r2SCAN meta-GGA predicts that the rubidium sodium lead fluoride RbNa2PbF8 [No. 10] has an electron effective mass of 37.00 m_e.
r2SCAN+U predicts that the strontium hafnium vanadium oxide Sr3HfV2O9 [No. 5] has an electron effective mass of 1.50 m_e.
r2SCAN+rVV10 predicts that Ba2SeS6 [P-1] has an electron effective mass of 1.20 m_e.
r2SCAN+rVV10 gives C7H12Cl3NO4S [No. 2] an electron effective mass of 3.50 m_e.
r2SCAN+rVV10 predicts that C24H32Br2N4O6 [No. 2] has an electron effective mass of 8.30 m_e.
r2SCAN meta-GGA gives B1 Br1 N2 Sr2 [No. 166] an electron effective mass of 0.41 m_e.
r2SCAN+U predicts that olivine-type LiNiAsO4 has an electron effective mass of 0.48 m_e.
r2SCAN meta-GGA predicts that H1 O5 Pr1 S1 [No. 14] has an electron effective mass of 2.50 m_e.
r2SCAN+rVV10 gives As4 Ba4 Ge1 [No. 137] an electron effective mass of 0.63 m_e.
r2SCAN meta-GGA predicts that the calcium samarium tantalum oxide Ca2SmTaO6 [No. 7] has an electron effective mass of 3.10 m_e.
r2SCAN+rVV10 gives the rubidium neodymium protactinium selenide Rb2Nd2PaSe6 [No. 12] an electron effective mass of 1.60 m_e.
r2SCAN+rVV10 predicts that LiC5H3O2N4·2H2O [P1] has an electron effective mass of 2.50 m_e.
r2SCAN+U gives the zinc vanadium oxide Zn2V3O8 [No. 166] an electron effective mass of 8.50 m_e.
r2SCAN+U predicts that the radium cobalt molybdenum oxide Ra2CoMoO6 [No. 225] has an electron effective mass of 2.40 m_e.
r2SCAN meta-GGA predicts that C4 Cl2 K2 N4 Pt1 [No. 14] has an electron effective mass of 3.00 m_e.
r2SCAN meta-GGA gives AlPO4 [I-4] an electron effective mass of 0.57 m_e.
r2SCAN+rVV10 gives C14H15N5S2 [No. 2] an electron effective mass of 10.00 m_e.
r2SCAN meta-GGA gives As1 Nd1 O1 Zn1 [No. 129] an electron effective mass of 0.26 m_e.
r2SCAN+rVV10 predicts that the potassium barium uranium telluride K3Ba2UTe6 [No. 12] has an electron effective mass of 5.00 m_e.
r2SCAN meta-GGA predicts that the sodium lithium protactinium oxide NaLi3Pa4O12 [No. 204] has an electron effective mass of 3.90 m_e.
r2SCAN+rVV10 gives C7H4CoO2S [No. 15] an electron effective mass of 4.70 m_e.
r2SCAN meta-GGA predicts that KDyGe2O6 [C2/c] has an electron effective mass of 0.47 m_e.
r2SCAN+rVV10 predicts that Cl1 Cs1 F2 Ge1 [No. 11] has an electron effective mass of 2.00 m_e.
r2SCAN meta-GGA gives F1 Ge1 O4 P1 [No. 62] an electron effective mass of 0.51 m_e.
r2SCAN+rVV10 predicts that the potassium beryllium scandium telluride KBeScTe3 [No. 63] has an electron effective mass of 0.63 m_e.
r2SCAN+rVV10 gives As2 K1 Se4 [No. 2] an electron effective mass of 0.56 m_e.
r2SCAN meta-GGA predicts that Ba1 Ca1 O6 Sr1 W1 [No. 216] has an electron effective mass of 0.90 m_e.
r2SCAN+rVV10 predicts that C6H24I2N4O2 [No. 14] has an electron effective mass of 0.96 m_e.
r2SCAN+rVV10 gives the cesium calcium cadmium bromide Cs3Ca2CdBr9 [No. 164] an electron effective mass of 0.55 m_e.
r2SCAN+U predicts that TlHg2UI6 [R-3] has an electron effective mass of 3.80 m_e.
r2SCAN meta-GGA predicts that Mg1 O6 Te1 Zr1 [No. 163] has an electron effective mass of 0.77 m_e.
r2SCAN+U+rVV10 predicts that the thallium gallium chromium chloride Tl2GaCrCl6 [No. 2] has an electron effective mass of 3.60 m_e.